Calculated properties

crystal; system; theory; remark; adsorption energy (negative if bound) [eV]
Co(CO)3(NO) adsorbed on β-Si3N4(0001) with 6.0 NH2 and 6.0 NH per nm²; coverage 0.67 per nm², intact; r2SCAN+rVV10; not checked against measurements; -0.43
AlCl3 on amorphous HfO2 bearing 6.7 nm⁻² F; 0.84 intact molecules per nm²; RPA+rSE@PBEsol//r2SCAN+rVV10; "not checked against measurements; one small patch, and a learned potential made the glass; counts from the monomer, though the vapour can be largely dimers; the surface is metastable, as it has a lower form"; -2.22
AlMe2(OiPr) adsorbed on bare Ti(0001); 0.84 intact molecules per nm²; r2SCAN+rVV10; "this method missed its lab check; the slab's magnetism is unchecked; the slab's magnetism is probably much exaggerated; counts from the monomer, though the vapour can be largely dimers; at best metastable, as a reacted form is lower in r2SCAN+rVV10"; -2.77
hydroxylated α-Al2O3(0001) (15.3 bridging OH per nm²) with adsorbed SnI4; 0.73 intact molecules per nm²; RPBE-D3//r2SCAN+rVV10; not checked against measurements; -0.76